With WC, we obtain for the (100) facet of TiNbO4 (titanium niobium oxide) (#119) (7.9 Å film) (remark: doubtful) a density of states within about 0.2 eV of the Fermi level of 0.278 states/eV per atom. With optB88-vdW, we obtain for TaNb3AsP3 (Cm) (remark: doubtful) a density of states within about 0.2 eV of the Fermi level of 0.146 states/eV per atom. With PBE, we obtain for the (010) facet of MoWGe2Si2 (#65) (12.1 Å film) a density of states within about 0.2 eV of the Fermi level of 0.437 states/eV per atom. With LDA, we obtain for the (111) facet of Be3Mn intermetallic (#221) (9.3 Å film) a density of states within about 0.2 eV of the Fermi level of 0.513 states/eV per atom, a spin polarisation near the Fermi level of 0.46 % and a largest spin moment on one atom of 0.050 μB.